Calculated properties

1. initially bare amorphous Al2O3 surface after substitution of 2 Cl for each of 2.7 O atoms per nm², 1.11 nm² slab cell: r²SCAN+rVV10 (remark: a rebuilt layer, which a real surface needn't reach; one patch of a glass that a learned potential made) number of broken back bonds in the cell 1
2. an extra Mg atom in amorphous SiO2 of low density, mean over cells' lowest sites: r²SCAN (remark: not checked against measurements; the glass is a bond-switching model) transition level above valence band (+2/0) 3.28 eV